First-principles data

When HfTiS2 in Imm2, No. 44 is calculated with HSE06 (remark: doubtful: it includes the strain energy of another functional's geometry), the energy of mixing from TiS and HfS in the P-6m2 structure is 14.85 meV/atom.
When Hf3TiS4 in Fmm2, No. 42 is calculated with PET-OMAD-S (machine-learned potential), the energy of mixing from TiS and HfS in the P-6m2 structure is 15.93 meV/atom.